Computed values

We ran r2SCAN on the cubic HNa (0 0 1) surface in #225 (film 16.8 angstroms in thickness) and found that its electron affinity is 0.58 eV.

When the K2NiF4-type F4K2Mn (0 0 1) surface (film 13.1 angstroms in thickness) is calculated with LDA, the electron affinity is 1.35 eV.

When the monoclinic N2ScY (0 1 0) surface in #12 (film 8.3 angstroms in thickness) is calculated with r2SCAN, the electron affinity is 2.39 eV.

We ran r2SCAN+rVV10 on the trigonal MgTe3Zn2 (11-20) surface in #156 (film 8.9 angstroms in thickness) and found that its electron affinity is 3.13 eV.

When a (0 1 0) slab of shcherbinaite (O5V2) (film 5.8 angstroms in thickness) is calculated with PBE+U, the electron affinity is 4.58 eV. In experiments on O5V2 (Pmmn), the electron affinity is 6.46 eV.

We ran WC on the monoclinic MgO3Si (1 0 0) surface in #12 (film 10.3 angstroms in thickness) and found that its electron affinity is 3.43 eV.

When a 2D slab of ordered Cd0.5Mg0.5Cl2 is calculated with LDA, the electron affinity is 4.37 eV.

We ran LDA on the (001) surface of β-ZnP2 in P21/c (11.2 Å film) and found that its electron affinity is 5.02 eV.

When the (0001) surface of GaInO3 in R-3 (14.1 Å film) is calculated with PBEsol, the electron affinity is 4.49 eV.

We ran WC on the (001) surface of ZrTiO4 in P2/c (7.6 Å film) and found that its electron affinity is 3.47 eV.

When the (11-20) surface of TlBiSe2 in R-3m (10.8 Å film) is calculated with LAK, the electron affinity is 4.18 eV.

When the monoclinic ordered Ga0.75Al0.25P0.5As0.5 (0 1 0) surface in #8 (film 9.9 angstroms in thickness) is calculated with PBEsol+SOC, the electron affinity is 4.39 eV.

We ran RPBE on the tetragonal CuLaOS (1 0 0) surface in #129 (film 8.0 angstroms in thickness) and found that its electron affinity is 2.15 eV.

When a sheet of SbAsO4 in P21/m (2 layers) is calculated with r2SCAN+D3(BJ), the electron affinity is 2.78 eV.

We ran PBE on the cubic CaO4S (1 1 0) surface in #216 (film 6.0 angstroms in thickness) and found that its electron affinity is 2.27 eV.

When a sheet of La2N2IBr is calculated with r2SCAN+D4 (remark: doubtful), the electron affinity is 4.45 eV.

We ran vdW-DF2 on the ilmenite LiNbO3 (10-11) surface (film 17.3 angstroms in thickness) and found that its electron affinity is 4.07 eV. As measured, LiNbO3 (R3c) has an electron affinity of 1.5 eV.

When the (110) surface of NaLaO2 in I41/amd (6.8 Å film) is calculated with PBE, the electron affinity is 1.73 eV.

When the orthorhombic ordered GaP0.8As0.2 (1 0 0) surface in #44 (film 5.9 angstroms in thickness) is calculated with HSE06@PBE, the electron affinity is 4.68 eV.

When the tetragonal NbPS4 (1 0 0) surface in #82 (film 5.6 angstroms in thickness) is calculated with PBE (remark: doubtful: the cells may differ in a second way, such as a distortion that only some of them made, so their differences needn't come from the stated change), the electron affinity is 4.72 eV.

We ran r2SCAN on the (100) surface of Mg3SSeTe in Imm2 (8.5 Å film) and found that its electron affinity is 3.07 eV.

We ran LDA on the monoclinic BiBrI2Sb2 (1 0 0) surface in #4 (film 8.7 angstroms in thickness) and found that its electron affinity is 4.48 eV.

We ran HSE06 on Sb replacing Se in a sheet of PtS4Se2Sn2 (1 of 6 replaced) (remark: doubtful) and found that its electron affinity is 5.70 eV.

When the (010) surface of CdBiO2Br in P21/m (8.4 Å film) is calculated with PBE+D3(BJ), the electron affinity is 3.41 eV.

We ran HSE06@PBE on a sheet of beta-PbO in Pbcm (1 layer) and found that its electron affinity is 1.94 eV.

When a 2D slab of trigonal MoSeTe in #164 (layer count 4) is calculated with PBE0@PBE, the electron affinity is 3.16 eV.

We ran PBE+D3 on the orthorhombic perovskite GaLaO3 (0 0 1) surface (film 11.0 angstroms in thickness) and found that its electron affinity is 3.59 eV.

We ran HSE06@PBE on the (100) surface of RbNaLi2O2 in Pmn21 (3.4 Å film) and found that its electron affinity is 1.22 eV.

When the orthorhombic CsI3 (0 0 1) surface in #62 (film 15.7 angstroms in thickness) is calculated with PBEsol, the electron affinity is 4.22 eV.

When the tetragonal ordered AlP0.4As0.6 (1 0 0) surface in #119 (film 5.9 angstroms in thickness) is calculated with LDA, the electron affinity is 5.36 eV.

We ran PBE on the (11-20) surface of CdHgSe2 in P3m1 (4.4 Å film) and found that its electron affinity is 3.99 eV.

When the cubic F2Pb (1 1 1) surface (film 10.2 angstroms in thickness) is calculated with PBEsol, the electron affinity is 2.44 eV.